First-principles data

We ran DFT-LDA on cubic Fe$_5$Hf in F$\bar{4}$3m (under an applied pressure of 5 GPa) and found that its magnetic moment is 1.39 μB/atom.
When trigonal Zn$_3$Fe$_2$ in P$\bar{3}$m1 is calculated with PBEsol+SOC, the magnetic moment is 0.82 μB/atom.
We ran HSE on orthorhombic AuPd$_4$Fe in Pmmm and found that its magnetic moment is 0.72 μB/atom.
We ran GGA-PBEsol on cubic Cr$_2$WNb in Fm$\bar{3}$m (keeping the VWCr$_2$ lattice) and found that its magnetic moment is 0.00 μB/atom.